DFT results

1. Zr5CoSb3 (P63/mcm, #193): Meep, on r2SCAN contrast for dense lines and spaces on the mask 92.9 %, mask-induced best-focus difference between two pitches 7.5 nm
2. Heusler Ru2MnGa: r²SCAN CIELAB chroma 1, L* colour parameter 80.3, a* 0.00, CIELAB b* -1, smallest eigenvalue of the plasma frequency tensor 2.59 eV, intermediate-to-maximum principal plasma frequency ratio 1
3. BaIr2In5 (Immm, #71): r²SCAN mean atomic volume 24 Å^3/atom
4. MgTiF6 (R-3), (01-12) surface: r2SCAN+U+rVV10 surface energy per unit area 0.5 J/m2
5. Al4SiO8 (C2/m, #12), temperature: 300, mass of: Si, mass: 47.9: Boltzmann equation in r2SCAN, with Si's mass set to 47.9 coherence fraction κ_C/(κ_P + κ_C) at room temperature from r2SCAN BTE calculations with one element's mass modified 2.00 %, 4-phonon to total scattering rate ratio τ_4ph⁻¹/τ_tot⁻¹ for heat-carrying modes with one element's mass rescaled (phonon BTE, r2SCAN, 300 K) 3.0 %, mean free path above which phonons carry half of the heat at room temperature (Boltzmann transport equation, r²SCAN, altered mass for one element) 46.4 nm, lattice thermal conductivity along the a axis at room temperature from the Boltzmann transport equation in r2SCAN with the atomic mass of one element changed 14.98 W m⁻¹ K⁻¹, b-axis lattice thermal conductivity at room temperature (BTE, r2SCAN) with the atomic mass of one element changed 36.51 W m⁻¹ K⁻¹, κ_ph ∥ c (300 K, phonon BTE, DFT-r2SCAN, modified mass for one element) 20.27 W m⁻¹ K⁻¹
6. WSi (P213, #198), spin-orbit: if heavy: the Boltzmann equation for a metal (r2SCAN, scaled by Ziman's formula, with PBEsol's spin-orbit correction) r2SCAN Ziman electron-phonon resistivity at 77 K, SOC-corrected where applicable 16.05 μΩ·cm
7. (011)-oriented Mg3TeSe2 surface (Immm, #71): r2SCAN+rVV10 surface energy per unit area 0.6 J/m2
8. (001)-oriented SrPbO2 surface (P21/c, #14): r²SCAN surface energy per unit area 0.4 J/m2
9. SrAgO2 (C2/m, #12): HSE electronic dielectric constant 5.84, lowest zone-centre optical mode frequency 71 1/cm, maximum phonon frequency ω_max at Γ (with NAC) 602 1/cm
10. La2CoMnO6 (C2/m, #12): r²SCAN mean atomic volume 12 Å^3/atom
11. (113)-oriented HfW7 surface (P4/mmm, #123): r²SCAN WF 4.4 eV
12. NiSO4 (Cmcm, #63): Boltzmann equation in r2SCAN+U off-diagonal share of the phonon thermal conductivity at room temperature in an r2SCAN+U BTE calculation 2.00 %, average phonon linewidth-to-frequency ratio at room temperature from the Boltzmann transport equation with r2SCAN+U 1.20 %
13. (110)-oriented half-Heusler TiNiSb surface: r²SCAN surface energy per unit area 1.1 J/m2
14. Ni2ZnSi2 (P-3m1, #164): r²SCAN mass density 6.37 g/cm3, energy above the convex hull of competing phases 17 meV atom⁻¹, cohesion energy 4.40 eV atom⁻¹, N(E_F) 0.22 per eV per atom
15. BaPdSi3 (I4mm, #107): r²SCAN mean atomic volume 20 Å^3/atom
16. Na2Zn2Si2O7 (Ama2, #40): r²SCAN mean atomic volume 12 Å^3/atom
17. LaBi2O4I (P4/mmm, #123): HSE calculated direct gap E_g^dir 2.54 eV
18. (215)-oriented Dy5AuTl4 surface (P4/mmm, #123): r²SCAN WF 3.4 eV
19. BaYAgSe3 (Cmcm): r2SCAN+rVV10 formation energy per atom -1.8 eV atom⁻¹
20. Ce3Pt3Sb4 (I-43d, #220): perturbation theory (r2SCAN) high-frequency dielectric constant used as input to AMSET 38.9
21. K3Ta(O2)4 (I-42m, #121): crystal optics for second-harmonic generation (r2SCAN's bands, shifted to HSE06's gap) min. phase-matched λ_2ω 500 nm, birefringence (λ = 1064 nm) 0.016, walk-off angle along the optimal phase-matching direction at 1064 nm 0.4 degrees
22. (11-22)-oriented BaSb2O6 surface (P-31m, #162): r2SCAN+rVV10 surface energy per unit area 1.1 J/m2
23. NdFe5Ga7 (Imm2, #44): r²SCAN mass density 7.79 g/cm3, energy above the convex hull of competing phases 25 meV atom⁻¹, N(E_F) 0.45 per eV per atom
24. ZrOTe (P4/nmm): r²SCAN formation energy per atom -2.4 eV atom⁻¹